[B3LYP-D4/C-PCM with no outer waters] [Ni(NH3)(H2O)5]2+ (solvent: water), oct., spin mult. 3: O-H bond distance (most positive H) = 0.971 Å, zero-point energy (ZPE) = 424.2 kJ/mol, coordination number of Ni = 6
[B3LYP-D4/C-PCM with no outer waters] [Bi(C2H3O2)(H2O)6]2+ (solvent: water), dodecahedral, singlet, ligand bound by 2 carboxyl O; ligand, in any protonation state: acetate: O-H bond distance (most positive H) = 0.972 Å, zero-point energy (ZPE) = 508.7 kJ/mol, coordination number of Bi = 8
[B3LYP-D4/C-PCM with no outer waters] [TeO(OH)5]− in water, octahedral structure, 2S + 1 = 1: O-H bond distance (most positive H) = 0.974 Å, zero-point energy (ZPE) = 181.6 kJ/mol, coordination number of Te = 6
[B3LYP-D4/C-PCM with no outer waters] [In(NH3)2(OH)(H2O)3]2+ (solvent: water), singlet state, distorted octahedral geometry: O-H bond distance (most positive H) = 0.973 Å, zero-point energy (ZPE) = 425.8 kJ/mol, coordination number of In = 6
[B3LYP-D4/C-PCM with no outer waters] [Cu(C10H12N2O8)(H2O)]³⁻ in aqueous solution, distorted trigonal bipyramidal, singlet, ligand bound by 2 amine N and 2 carboxyl O; ligand, in any protonation state: ethylenediaminetetraacetate: O-H bond distance (most positive H) = 0.993 Å, zero-point energy (ZPE) = 681.2 kJ/mol, coordination number of Cu = 5
[B3LYP-D4/C-PCM with no outer waters] aqueous [Ta(SO3)(OH)3(H2O)], distorted octahedral, singlet, ligand bound by 2 O; ligand, in any protonation state: sulfite: O-H bond distance (most positive H) = 0.972 Å, zero-point energy (ZPE) = 194.0 kJ/mol, coordination number of Ta = 6
[B3LYP-D4/C-PCM with no outer waters] aqueous [Mn(SO4)(H2O)5] complex, octahedral, sextet, ligand bound by 1 sulfuryl O; ligand, in any protonation state: sulfate: O-H bond distance (most positive H) = 0.971 Å, zero-point energy (ZPE) = 362.1 kJ/mol, coordination number of Mn = 6
[B3LYP-D4/C-PCM with no outer waters] [Ru(C3H6NO2)(H2O)4]2+ (solvent: water), octahedral, doublet, ligand bound by 1 amine N and 1 carboxyl O; ligand, in any protonation state: L-alaninate: O-H bond distance (most positive H) = 0.974 Å, zero-point energy (ZPE) = 531.7 kJ/mol, coordination number of Ru = 6